a-InGaZnO (In:Ga:Zn = 5:1:3), Zn atom (bonded to 4 O; 3.56 Å from the defect) at interstitial H (charge -1; as H on metal; nearest metals In at 1.8 Å, Zn at 1.9 Å, In at 2.7 Å, Zn at 2.8 Å and Zn at 3.6 Å) / DFT-r2SCAN (remark: such values missed their lab check; a learned potential made the glass; usually not the lowest form at this charge) / C_Q (e²qQ/h) of ⁶⁷Zn -20.5 MHz / quadrupolar asymmetry 0.17
glassy InGaZnO4, Zn atom (bonded to 5 O; 3.89 Å from the defect) at an O vacancy (charge 0; the missing O was bonded to 1 In, 1 Ga and 2 Zn; nearest metals Zn at 1.5 Å, Ga at 2.0 Å, Zn at 2.3 Å, In at 2.9 Å and Ga at 3.3 Å) / DFT-r2SCAN (remark: such values missed their lab check; a learned potential made the glass) / C_Q (e²qQ/h) of ⁶⁷Zn 13.4 MHz / quadrupolar asymmetry 0.74